| compound | case | method | remark | electric quadrupole interaction constant C_Q(⁶⁷Zn) [MHz] |
|---|---|---|---|---|
| InGaZnO<sub>4</sub> with an amorphous structure | Zn atom (bonded to 5 O; 3.93 Å from the defect) at interstitial H (charge +1; as a hydroxyl; nearest metals Zn at 2.2 Å, In at 2.6 Å, Ga at 2.7 Å, In at 2.8 Å and Ga at 2.9 Å) | LAK on r²SCAN geometries | such values missed their lab check; a learned potential made the glass | 19.1 |